DFT results

DFT-r2SCAN predicts that Sn13Co2 (P-1, No. 2) has an elastic constant (C45) of 1.5 GPa, an elastic constant (C46) of 5.0 GPa and an elastic constant (C56) of 0.8 GPa.
r²SCAN+rVV10 gives C14H18BrNOS (P21, No. 4) an elastic constant (C11) of 26.1 GPa, an elastic constant (C12) of 5.1 GPa, an elastic constant (C13) of 9.1 GPa, an elastic constant (C22) of 19.8 GPa, an elastic constant (C23) of 7.7 GPa and an elastic constant (C33) of 13.4 GPa.
r²SCAN+rVV10 gives ZrInAg3Te4 (P-43m, No. 215) (remark: elastically unstable) an elastic constant (C11) of 43.3 GPa, an elastic constant (C12) of 25.4 GPa and an elastic constant (C44) of -7.0 GPa.
DFT-r2SCAN predicts that Ti2ScYGe2 (P4mm, No. 99) has an elastic constant (C11) of 154 GPa, an elastic constant (C12) of 86.5 GPa, an elastic constant (C13) of 48.8 GPa, an elastic constant (C33) of 193 GPa, an elastic constant (C44) of 60.0 GPa and an elastic constant (C66) of 97.7 GPa.
DFT-r2SCAN predicts that CuNiZrSi2 (I-4m2, No. 119) has an elastic constant (C11) of 269 GPa, an elastic constant (C12) of 106 GPa, an elastic constant (C13) of 128 GPa, an elastic constant (C33) of 287 GPa, an elastic constant (C44) of 107 GPa and an elastic constant (C66) of 102 GPa.
DFT-r2SCAN predicts that Al3V4Ti2C3 (C2/c, No. 15) has an elastic constant (C11) of 342 GPa, an elastic constant (C12) of 95.6 GPa, an elastic constant (C13) of 93.9 GPa, an elastic constant (C22) of 340 GPa, an elastic constant (C23) of 93.2 GPa and an elastic constant (C33) of 327 GPa.
DFT-r2SCAN gives PtPd5Sc4 (C2/m, No. 12) an elastic constant (C46) of -10.0 GPa.
DFT-r2SCAN predicts that VZr2Se4 (C2/m, No. 12) has an elastic constant (C11) of 125 GPa, an elastic constant (C12) of 38.0 GPa, an elastic constant (C13) of 45.2 GPa, an elastic constant (C22) of 131 GPa, an elastic constant (C23) of 44.8 GPa and an elastic constant (C33) of 123 GPa.
DFT-r2SCAN predicts that SnSrBa (Pnma, No. 62) has an elastic constant (C44) of 7.6 GPa, an elastic constant (C55) of 14.1 GPa and an elastic constant (C66) of 17.2 GPa.
DFT-r2SCAN predicts that Er4Te4O26S4 (P-1, No. 2) has an elastic constant (C44) of 16.0 GPa, an elastic constant (C55) of 22.5 GPa, an elastic constant (C66) of 36.4 GPa, an elastic constant (C14) of -4.3 GPa, an elastic constant (C15) of -1.2 GPa and an elastic constant (C16) of 14.9 GPa.
r²SCAN+U predicts that V3Ba2HP6O22 (P-1, No. 2) has an elastic constant (C44) of 49.8 GPa, an elastic constant (C55) of 35.7 GPa, an elastic constant (C66) of 48.0 GPa, an elastic constant (C14) of -0.3 GPa, an elastic constant (C15) of -15.3 GPa and an elastic constant (C16) of -3.6 GPa.
DFT-r2SCAN predicts that Ca2Al2Ge3 (C2/m) has an elastic constant (C11) of 99.9 GPa, an elastic constant (C12) of 28.0 GPa, an elastic constant (C13) of 30.4 GPa, an elastic constant (C22) of 101 GPa, an elastic constant (C23) of 43.6 GPa and an elastic constant (C33) of 103 GPa.